Computed values

Task: estimate the r²SCAN result for Mg15Ag [P-6m2].
Answer: real part of the dielectric function at 633 nm -34 and imaginary part of the relative permittivity at 633 nm 10

Q: What does r2SCAN+U+rVV10 give for NaLiFe$_2$Cl$_8$ [I-4m2, #119]?
A: The total magnetic moment per atom is 0.00 Bohr magnetons per atom.